DFT results

| compound | system | functional | mean bond length ⟨r⟩ of the stretching bonds [Å] | axial component of the bond's Cartesian interatomic force constant [eV/Å²] | relative contribution of the named vibration to the band [%] |
|---|---|---|---|---|---|
| α-cristobalite SiO$_{2}$(101) with a single-silanol density of 4.9 nm⁻² | band of the antisymmetric Ru-C stretch of C bonded to O and Ru (one mode per cell) at the reacting site before the step O-Ru(C5H5)(CO)2* + H2O → O-Ru(OH)(CO)2* + CpH (earlier: RuCpEt(CO)2 binds at O-H and loses Et as C2H6), 1.6 nm² per periodic cell | r²SCAN+rVV10 | 1.862 | 12.4 | 65 |